O4 Sc1 Ta1 (P-4m2) by DFT-PBE -> formation energy -3.0 eV per atom
Ba1 O6 Pb2 Sr1 (P4/mmm) by DFT-PBEsol -> formation energy -1.7 eV per atom
Co2NiSn2S2 (C2/m) by MACE-MPA-0 (machine-learned potential) -> formation energy -0.4 eV per atom
As2 Ni2 S3 Se3 (R3) by rev-vdW-DF2 (remark: doubtful: the cell's symmetry or starting geometry may have kept it from a lower structure) -> formation energy -0.2 eV per atom
La2BiFeO6 (P-6m2) by revPBE (remark: doubtful: it includes the strain energy of another functional's geometry) -> formation energy -2.2 eV per atom
Pb2 S2 Se1 Zn1 (P-3m1) by PET-OMat-S (machine-learned potential) -> formation energy -0.5 eV per atom
Co6TaGeSi (P-6), spins ferromagnetic by DFT-PBEsol -> formation energy -0.2 eV per atom
S3 Te1 V2 (P3m1) by PBE+D3(BJ) -> formation energy -0.8 eV per atom